First-principles data

[rVV10] monoclinic AtI7Pb4 in Cm: formation energy = -0.96 eV per atom
[DFT-LDA] Pb2FeBiO6 in C2/m, (010) surface, 5.7 Å film (remark: not the ground state): net magnetization = 0.30 μB/atom